Calculated properties

reaction NiCp2* → Ni(cyclo[CCHCHCHCH])(Cp)* + H* on Ni/Si-terminated NiSi(111) precovered with 2.6 H per nm², surface cell area 1.54 nm²; harmonic transition-state theory on optB88-vdW//rev-vdW-DF2 (remark: the same calculation in rev-vdW-DF2 missed its lab check on clean surfaces' barriers; may be too fast, as any rise to the separated fragments isn't counted); 200 °C forward rate constant, log10(k/s⁻¹): 4.8; 300 °C forward rate constant, log10(k/s⁻¹): 6.4; 400 °C forward rate constant, log10(k/s⁻¹): 7.6
O vacancy near the interface of amorphous HfO2 on single-layer WS2, in a-HfO2, 3.2 Å from interface 1, site bonded to 3 Hf, EF at the monolayer WS2 VBM, referenced to molecular O2; HISS (remark: one site in one model; not checked against measurements); formation energy of the +1 charge state: 3.72 eV; formation energy of the 0 charge state: 6.55 eV
dried non-crystalline SiO2 featuring exposed, strained Si sites and free OH groups at an areal density of 1.4 nm⁻², reaction SiCl4 → SiCl3* + Cl* (opening one of the surface's Si-O bonds), 1.45 nm² supercell; optB88-vdW//r²SCAN+rVV10 (remark: not checked against measurements; one patch of a glass that a learned potential made; the slab has a lower form); reaction energy from the separated reactants to the adsorbed products: -1.42 eV
gas-phase dissociation ZrCl2(NMe2)⁻ → ZrCl(NMe2)⁻ + Cl; ωB97M-V//ωB97X-D3(BJ) (remark: not checked against measurements); energy of dissociation at 0 K: 5.39 eV
gas-phase dissociation Si(SiMe3)F2⁻ → Si(SiMe3)F⁻ + F; ωB97M-V//ωB97X-D3(BJ) (remark: not checked against measurements); energy of dissociation at 0 K: 6.08 eV
loss of H⁺ from the neutral complex [Hg(OH)2(H2O)] to give [Hg(OH)3]⁻ in water; ωB97M-V/C-PCM//B3LYP-D4 with no outer waters and a literature proton hydration energy (remark: the same calculation in ωB97M-V/SMD missed its lab check); −log Ka at 25 °C: 21.5
the gas-phase dissociation SiH2(NH2)⁻ → SiH(NH2)⁻ + H; ωB97M-V//ωB97X-D3(BJ) (remark: not checked against measurements); energy of dissociation at 0 K: 3.24 eV
pristine NiAl(110), O atom (in OH; bonded to H, and to Al and Ni of the surface; donating an H bond to O) of reacted acetic acid (split into C2H3O (on Al and Ni) and OH (on Al and Ni)), surface coverage 1.08 nm⁻²; r²SCAN ΔSCF on r²SCAN+rVV10 geometries (remark: its lab check passed, but had no case like this; other products may be lower); EB(O 1s) (EF = 0, calibrated to one experimental line): 531.30 eV
a-Hf2Si2O5N2, reaction Si-O + H2O → Si-OH + H-O of one molecule with one Si-O bond, at one 1.64 Å bond picked for a low transition state, with the attacked Si bonded to 3 O and 1 N, and the leaving O to 1 Si and 2 Hf at angles of 90° and 138° to the bond, at the transition state; r²SCAN+rVV10 (remark: a learned potential made the glass; other bonds change too; the attacked bond doesn't fully break); Bader charge on Si at the site of attack: 3.18 e; net Bader charge on the departing O: -1.50 e; AIM charge on the oxygen atom from the reactant molecule: -1.32 e; Bader effective charge of the H atom that undergoes transfer: 0.66 e
diamond cubic silicon, complex formed by Zn on a lattice site and Zn on a lattice site, charge +1, spin 1/2, about C2h symmetry, nucleus: Si with 4 Si at 2.35 to 2.36 Å, 3.82 Å from the atom with the most spin, mean of 2 alike; PBEsol on HSE06 geometries (remark: probably depends on the cell's size; sensitive to the k-mesh; the isotropic part lacks core polarization); ²⁹Si a_iso: -3.64 MHz; ²⁹Si dipolar hyperfine coupling T (A∥ = a_iso + 2T): -2.02 MHz
amorphous InGaZnO4, Zn atom (bonded to 5 O; to 6 O without the defect; 2.43 Å from the defect) at an O vacancy (charge +2; the missing O was bonded to 2 In, 1 Ga and 1 Zn; nearest metals In at 2.3 Å, Zn at 2.4 Å, In at 2.5 Å, Ga at 2.8 Å and Zn at 3.3 Å); r2SCAN (remark: such values missed their lab check; a learned potential made the glass); QCC C_Q for Zn-67: 16.5 MHz; η (EFG): 0.30
native oxide of Co metal (wurtzite CoO(0001) model, 5.7 bridging OH groups per nm²), reaction aniline → NHPh* + H* (by N-H scission), 1.40 nm² supercell; HSE06-D3(BJ)//r²SCAN+rVV10 (remark: r2SCAN+rVV10 missed its lab check on barriers; a lower path may exist); transition-state energy relative to the separated reactants: -0.44 eV
gaseous ZrCl2(OH), name: dichloro(hydroxo)zirconium; ωB97X-D3(BJ); ZPE: 0.400 eV; minimum harmonic frequency ω_min: 65 cm⁻¹; highest harmonic frequency ω_max: 3990 cm⁻¹
S at the Σ7 (21-30)[0001] symmetric tilt grain boundary in hcp Ru, substituting for Ru, 3.28 solute atoms per nm²; r²SCAN + Landauer transport (remark: this method missed its lab check on pure metals' clean boundaries; the solute changed the boundary's structure; may not be converged); solute contribution to the specific grain boundary resistance: 0.227 fΩ m²; RA: 0.802 fΩ m²; mean electron reflectance: 54.0 %; Landauer–Büttiker conductance per unit area: 0.6733 ×10¹⁵ S/m²
dissociative electron ionisation of an isolated GeH(OH)3 molecule giving neutral Ge(OH)3, H⁺ and 2 outgoing electrons; CCSD(T)//ωB97X-D3(BJ) (remark: not checked against measurements); Eth (thermochemical, 0 K): 17.20 eV
anatase titanium dioxide (I4_1/amd), Sc at the Ti position; DD-RSH-CAM; dNN(Sc–O) at q = +3: 1.93 Å; scandium displacement from the lattice site in the +3 charge state: 0.18 Å; dNN(Sc–O) at q = +2: 1.93 Å; scandium displacement from the lattice site in the +2 charge state: 0.30 Å; dNN(Sc–O) at q = 0: 2.03 Å; scandium displacement from the lattice site in the 0 charge state: 0.01 Å
O_i defect in amorphous In-Zn oxide, cation ratio In:Zn = 2:1, site where the 0 charge state forms a peroxide anion, each O coordinated to two In, at 2.17 and 2.18 Å for one O and 2.14 and 2.26 Å for the other; HISS (remark: a learned potential made the glass; not checked against measurements, and a related check on crystals missed; one site in one model); (0/-2) transition level below the conduction band: 1.06 eV; (0/-2) transition level above the valence band: 1.81 eV
splitting of surface-bound SiCl4 into adsorbed SiCl3 and one chlorine adatom on the silicon-terminated (112) face of tetragonal MoSi2 precovered with 12.1 oxygen atoms per square nanometer, surface cell area 1.24 nm²; harmonic transition-state theory on rev-vdW-DF2 (remark: this method missed its lab check on clean surfaces' barriers; the layer has a lower arrangement that the search missed; the surface itself rearranges; may include a further rebuilding of the surface); common logarithm of the reaction probability per surface collision from the gas phase at 300 °C, layer blocking not included: -10.5
amorphous 2:1:2 indium-gallium-zinc oxide, Ga atom (bonded to 4 O; 3.28 Å from the defect) at an O vacancy holding one H (charge +1; as H on metal; the missing O was bonded to 3 In and 1 Zn; nearest metals Zn at 1.8 Å, In at 2.2 Å, In at 2.4 Å, In at 2.6 Å and In at 3.2 Å); HSE06 on r²SCAN geometries (remark: such values missed their lab check; a learned potential made the glass; the sign means little, as η is near 1); nuclear quadrupole coupling constant C_Q of ⁷¹Ga: 17.4 MHz
bare W(110) surface, Cl atom (in Cl2HSi; bonded to Si, and to W of the surface) of reacted SiHCl3 (split into Cl2HSi (on W) and Cl (on W)), surface coverage 0.88 nm⁻²; r²SCAN+rVV10 (remark: other products may be lower); bond length d(Cl-Si): 2.29 Å; Cl–W bond length to the surface: 2.58 Å; height z (z = 0 at the top heavy atom of the adsorbate-free surface): 2.7 Å
LiAg2Al (Fm-3m); RPBE (remark: not checked against measurements); electron-phonon coupling constant λ: 0.312; λtr: 0.311; logarithmically averaged phonon energy ħω_log: 14.5 meV
polar orthorhombic ZrO2 (space group 29) with cation-site Y at 6.25% and compensating O vacancies on 1.56% of the O sublattice, (001) epitaxial film, biaxial strain of 0%, alloy modelled by one Zr30Y2O63 SQS, spatially uniform switching by oxygen transit through the metal planes, via Pbcm; HSE06 on r²SCAN+rVV10 geometries; calculated E_gap (at the transition state): 4.67 eV
ditungsten carbide (P-31m), Al at the W position, rich limits from the elemental reference phases or the onset of spontaneous vacancy formation, neglecting secondary compound phases; PBEsol on r²SCAN geometries (remark: not checked against measurements); dissolution energy of Al from bulk Al (W-rich): 0.25 eV; dissolution energy of Al from bulk Al (C-rich): 0.14 eV
gas-phase ion-pair formation e⁻ + ZnEt(iPr) → Zn(iPr)⁺ + C2H5⁻ + e⁻; B2GP-PLYP-D3(BJ)//ωB97X-D3(BJ) (remark: not checked against measurements); Eth (thermochemical, 0 K): 9.69 eV